Compound  Space group  Method  Result
C21H16N2  P-1, no. 2  r2SCAN+rVV10  mean atoms-in-molecules (AIM) charge on C 0.06 e; mean atoms-in-molecules (AIM) charge on H 0.08 e; mean atoms-in-molecules (AIM) charge on N -1.23 e
NiPt12Ga3  P4/mmm  r2SCAN  mean atoms-in-molecules (AIM) charge on Ni 0.59 e; mean atoms-in-molecules (AIM) charge on Pt -0.30 e; mean atoms-in-molecules (AIM) charge on Ga 1.00 e
VS2Br2  P-1, no. 2  r2SCAN+rVV10  mean atoms-in-molecules (AIM) charge on V 1.56 e; mean atoms-in-molecules (AIM) charge on S -0.27 e; mean atoms-in-molecules (AIM) charge on Br -0.50 e
RhPd3Zn4  Pmmm  r2SCAN  mean atoms-in-molecules (AIM) charge on Rh -0.54 e; mean atoms-in-molecules (AIM) charge on Pd -0.46 e; mean atoms-in-molecules (AIM) charge on Zn 0.48 e
CrIrO4  I41md, no. 109  r2SCAN+U  mean atoms-in-molecules (AIM) charge on Cr 1.99 e; mean atoms-in-molecules (AIM) charge on Ir 2.00 e; mean atoms-in-molecules (AIM) charge on O -1.00 e
KCuMnTe3  P21/m, no. 11  r2SCAN+rVV10  mean atoms-in-molecules (AIM) charge on K 0.79 e; mean atoms-in-molecules (AIM) charge on Cu 0.19 e; mean atoms-in-molecules (AIM) charge on Mn 0.94 e; mean atoms-in-molecules (AIM) charge on Te -0.64 e
Na2Cu(NO3)4  P21/c, no. 14  r2SCAN+U  mean atoms-in-molecules (AIM) charge on Na 0.92 e; mean atoms-in-molecules (AIM) charge on Cu 1.27 e; mean atoms-in-molecules (AIM) charge on N 0.91 e; mean atoms-in-molecules (AIM) charge on O -0.56 e
PdPt4Zn2  R-3m  r2SCAN  mean atoms-in-molecules (AIM) charge on Pd 0.05 e; mean atoms-in-molecules (AIM) charge on Pt -0.33 e; mean atoms-in-molecules (AIM) charge on Zn 0.64 e
CrRh8  I4/mmm, no. 139  r2SCAN  mean atoms-in-molecules (AIM) charge on Cr 1.03 e; mean atoms-in-molecules (AIM) charge on Rh -0.13 e
Ti6PdAl3  P21/m, no. 11  r2SCAN  mean atoms-in-molecules (AIM) charge on Ti 0.66 e; mean atoms-in-molecules (AIM) charge on Pd -1.66 e; mean atoms-in-molecules (AIM) charge on Al -0.76 e
C3H4N6O2  P21/c, no. 14  r2SCAN+rVV10  mean atoms-in-molecules (AIM) charge on C 0.76 e; mean atoms-in-molecules (AIM) charge on H 0.12 e; mean atoms-in-molecules (AIM) charge on O -0.49 e; mean atoms-in-molecules (AIM) charge on N -0.30 e
Sc2MgS  R3m  r2SCAN  mean atoms-in-molecules (AIM) charge on Sc 1.19 e; mean atoms-in-molecules (AIM) charge on Mg -0.57 e; mean atoms-in-molecules (AIM) charge on S -1.81 e